Simulation summary

1. Bi1 Li2 Nb1 O6 [No. 146], +4.5% biaxial strain in the (0001) plane: DFT-PBEsol electron effective mass 0.65 m_e
2. luzonite Ga$_{3}$AlAs$_{4}$, at 6 GPa: DFT-HSE06 calculated band gap 1.95 eV [observed: Ga0.75Al0.25As (alloy, F-43m): band gap = 1.81 eV (film, 300 K, direct, reflectivity)]